Q: What does r²SCAN with spin–orbit coupling give for Na4Mn3TiS8 (space group R-3m)?
A: The spin magnetisation is 0.15 T.

Task: estimate the r²SCAN with spin–orbit coupling result for TaFeNiAl (space group #216).
Answer: spin magnetisation 0.44 T

Task: estimate the r²SCAN with spin–orbit coupling result for CaCr2O4 (space group #227).
Answer: spin magnetisation 0.85 T

Q: What does r²SCAN with spin–orbit coupling give for Mn2TaAl (space group #225)?
A: The spin magnetisation is 0.92 T.

Task: estimate the r²SCAN with spin–orbit coupling result for Zr2MnNi9 (space group #123).
Answer: spin magnetisation 0.44 T

Q: What does r²SCAN with spin–orbit coupling give for Y2Fe7 (space group #166)?
A: The spin magnetisation is 1.33 T.

Q: What does r²SCAN with spin–orbit coupling give for Fe3Ni12Al (space group #123)?
A: The spin magnetisation is 1.14 T.

Q: What does r²SCAN with spin–orbit coupling give for γ′-Fe4N?
A: The spin magnetisation is 2.32 T.
Experimentally, it has a saturation magnetisation of 1.89 T (cubic, 298 K).

Task: estimate the r²SCAN with spin–orbit coupling result for breathing pyrochlore CuInCr4Se8.
Answer: spin magnetisation 0.46 T

Task: estimate the r²SCAN with spin–orbit coupling result for Fe2Co3Ga (space group P-3m1).
Answer: spin magnetisation 1.70 T

Task: estimate the r²SCAN with spin–orbit coupling result for ScFe5Ga7 (space group Imm2).
Answer: spin magnetisation 0.71 T

Q: What does r²SCAN with spin–orbit coupling give for WFe4Pt (space group #216)?
A: The spin magnetisation is 1.33 T.